formula; space group; functional; formation enthalpy [eV atom⁻¹]
Ba2ZnGe; Fm-3m, No. 225; PBEsol+SOC; -0.38
Y4Ir2AgAuC2; I4/mmm, No. 139; GGA-PBEsol; -0.64